* Ba<sub>3</sub>Ag<sub>2</sub>Bi<sub>4</sub> (C2/m): r2SCAN+rVV10 maximum ρλ over the transport axes 624 ×10⁻¹⁶ Ω m²